Formula & Symmetry & Theory & Result \\
\hline
C8H14ClNO & P21 & r2SCAN+rVV10 & absolute value of eQV_zz/h at the nitrogen nucleus 1.28 MHz; highest nuclear quadrupole resonance frequency of nitrogen 1.12 MHz; Vzz(Cl) -3.42 ×10²¹ V/m²; asymmetry parameter η of the Cl EFG tensor 0.13; absolute value of eQV_zz/h at the chlorine nucleus 6.76 MHz; highest nuclear quadrupole resonance frequency of chlorine 3.39 MHz \\
In4MgCa & Immm, #71 & r²SCAN & absolute value of eQV_zz/h at the magnesium nucleus 4.94 MHz; highest nuclear quadrupole resonance frequency of magnesium 1.34 MHz; Vzz(In) 4.77 ×10²¹ V/m²; asymmetry parameter η of the In EFG tensor 0.26; absolute value of eQV_zz/h at the indium nucleus 89.0 MHz; highest nuclear quadrupole resonance frequency of indium 14.8 MHz \\
C14H10BrN3O3S & P-1 & r2SCAN+rVV10 & absolute value of eQV_zz/h at the bromine nucleus 547 MHz; highest nuclear quadrupole resonance frequency of bromine 274 MHz \\
KRb2SbBr6 & P2_1/c, #14 & r2SCAN+rVV10 & absolute value of eQV_zz/h at the potassium nucleus 0.868 MHz; highest nuclear quadrupole resonance frequency of potassium 0.438 MHz; Vzz(Sb) 1.38 ×10²¹ V/m²; asymmetry parameter η of the Sb EFG tensor 0.31; absolute value of eQV_zz/h at the antimony nucleus 18.1 MHz; highest nuclear quadrupole resonance frequency of antimony 5.32 MHz \\
ZnCaSr & P4/nmm, #129 & r²SCAN & absolute value of eQV_zz/h at the calcium nucleus 0.789 MHz; highest nuclear quadrupole resonance frequency of calcium 0.169 MHz; Vzz(Zn) -0.16 ×10²¹ V/m²; asymmetry parameter η of the Zn EFG tensor 0.00; absolute value of eQV_zz/h at the zinc nucleus 0.477 MHz; highest nuclear quadrupole resonance frequency of zinc 0.143 MHz \\
PrNaS2 & R-3m, #166 & r²SCAN & absolute value of eQV_zz/h at the sulfur nucleus 0.102 MHz; highest nuclear quadrupole resonance frequency of sulfur 0.051 MHz \\
LaCaSe2 & I4_1/amd, #141 & r2SCAN+rVV10 & absolute value of eQV_zz/h at the lanthanum nucleus 10.0 MHz; highest nuclear quadrupole resonance frequency of lanthanum 2.15 MHz; Vzz(Se) -2.62 ×10²¹ V/m²; asymmetry parameter η of the Se EFG tensor 0.76 \\
Rb2TaBr4Cl2 & C2/m & r2SCAN+rVV10 & absolute value of eQV_zz/h at the tantalum nucleus 522 MHz; highest nuclear quadrupole resonance frequency of tantalum 112 MHz; Vzz(Br) 20.7 ×10²¹ V/m²; asymmetry parameter η of the Br EFG tensor 0.29; absolute value of eQV_zz/h at the bromine nucleus 155 MHz; highest nuclear quadrupole resonance frequency of bromine 78.4 MHz \\
Ca4AsTe2Cl & P2/m, #10 & r2SCAN+rVV10 & absolute value of eQV_zz/h at the chlorine nucleus 3.32 MHz; highest nuclear quadrupole resonance frequency of chlorine 1.90 MHz \\
In2MgN2 & R-3m, #166 & r²SCAN & absolute value of eQV_zz/h at the indium nucleus 207 MHz; highest nuclear quadrupole resonance frequency of indium 34.6 MHz; Vzz(N) 0.156 ×10²¹ V/m²; asymmetry parameter η of the N EFG tensor 0.00; absolute value of eQV_zz/h at the nitrogen nucleus 0.077 MHz; highest nuclear quadrupole resonance frequency of nitrogen 0.058 MHz \\
CuLiI2 & I-42d, #122 & r2SCAN+rVV10 & absolute value of eQV_zz/h at the copper nucleus 0.963 MHz; highest nuclear quadrupole resonance frequency of copper 0.482 MHz; Vzz(I) 13.3 ×10²¹ V/m²; asymmetry parameter η of the I EFG tensor 0.97; absolute value of eQV_zz/h at the iodine nucleus 221 MHz; highest nuclear quadrupole resonance frequency of iodine 58.7 MHz \\
Zn2La & P6/mmm, #191 & r²SCAN & absolute value of eQV_zz/h at the zinc nucleus 23.3 MHz; highest nuclear quadrupole resonance frequency of zinc 6.99 MHz \\
InBiSr2Se5 & Cmc2_1, #36 & r2SCAN+rVV10 & absolute value of eQV_zz/h at the indium nucleus 157 MHz; highest nuclear quadrupole resonance frequency of indium 24.5 MHz \\
Li2SrZrCl8 & P-1 & r2SCAN+rVV10 & absolute value of eQV_zz/h at the strontium nucleus 47.5 MHz; highest nuclear quadrupole resonance frequency of strontium 7.42 MHz; Vzz(Zr) 7.07 ×10²¹ V/m²; asymmetry parameter η of the Zr EFG tensor 0.42; absolute value of eQV_zz/h at the zirconium nucleus 30.1 MHz; highest nuclear quadrupole resonance frequency of zirconium 8.74 MHz \\
AlNi8Ge2 & Immm, #71 & r²SCAN & absolute value of eQV_zz/h at the germanium nucleus 9.32 MHz; highest nuclear quadrupole resonance frequency of germanium 1.45 MHz \\
CsGe2Cl5 & I4/mcm, #140 & r2SCAN+rVV10 & absolute value of eQV_zz/h at the germanium nucleus 71.6 MHz; highest nuclear quadrupole resonance frequency of germanium 11.6 MHz \\